Computed values

Formula; Space group; Case; Theory; Result
Cs2CuNbS4; #70; -; PBEsol; heat of formation -1.13 eV atom⁻¹
CsNbP2O8; #12; F_O defect (site 1 of 3), 1 out of 24; PBEsol; "total spin moment per cell 1 Bohr magnetons; highest spin moment of any atom 0.182 Bohr magnetons"
Fe5As; #65; (010) surface plane, 17.8 Å slab; PET-OMat-S (machine-learned potential); surface energy per unit area 2.73 J/m^2
BaMnP2S8; #147; (11-20) surface plane, 8.7 Å slab; r²SCAN; surface energy per unit area 0.44 J/m^2